ordered AgIn0.5Ga0.5O2 (P-3m1) by PBEsol -> elastic modulus C33 379.7 GPa, elastic modulus C44 12.48 GPa, Poisson's ratio (Voigt–Reuss–Hill average) 0.379
VInSbF6 (P3), (0001) in-plane biaxial strain of +2% by r²SCAN+rVV10 -> net magnetic moment μ 0.33 μ_B/atom